compound, system, theory, remark, "activation energy of the reaction from the adsorbed state, from the local Arrhenius slope at 250 °C [eV]", log10(A / s⁻¹) for the reaction from the adsorbed state at 250 °C, log10 of the rate constant from the adsorbed state in s⁻¹ at 250 °C, "decadic logarithm of the reverse reaction rate constant, k in s⁻¹, at 250 °C", log10 of the reaction probability per impingement at T = 250 °C
amorphous HfO2 surface with an OH density of 6.7 nm⁻² and chemisorbed O-Ru(C6H6)(chd·H)* formed when Ru(C6H6)(chd) reacts at O-H* with H transferred to the chd ligand, "reaction Ru(C6H6)(chd·H)* + H2 → RuH(C6H6)* + chd·H2, 1.19 nm² slab cell, gas phase at 10 Pa", transition-state theory on r²SCAN+rVV10, not checked against measurements; a lower path may exist; one patch of a glass that a learned potential made; other bonds change too, 0.83, 11.1, 3.1, 9.8, -9.2